We ran r2SCAN+U on LiNbO3-type FeInO$_3$ and found that its magnetic moment per atom is 0.00 Bohr magnetons per atom.
When HgAuTeI [I212121] is calculated with r2SCAN+rVV10, the magnetic moment per atom is 0.00 Bohr magnetons per atom.
When W2Mn3B5 [Amm2] is calculated with r2SCAN meta-GGA, the magnetic moment per atom is 0.23 Bohr magnetons per atom.
When Ba1 Eu2 Hf1 O6 [#12] is calculated with r2SCAN meta-GGA (remark: the magnetic order is undecided), the magnetic moment per atom is 1.20 Bohr magnetons per atom.